the aqueous cleavage of the Sn-O bond of Sn(CH3)(OH)2-OSn(OH)2CH3 (a cluster model of a tin-oxo resist) by HF, 3 further explicit waters, etchant at 1 mol/L, a path on which the metal first binds the new group by ωB97M-V/SMD//B3LYP-D4 (remark: this method missed its lab check; no saddle was found, so a constrained structure stands in for it; includes the metal's uptake of water; the metal may hold too few waters; forms with a further bridge, which can be much lower, were left out) => electronic energy of TS4 (Sn–O bond cleavage) relative to the separated reactants -63.6 kJ/mol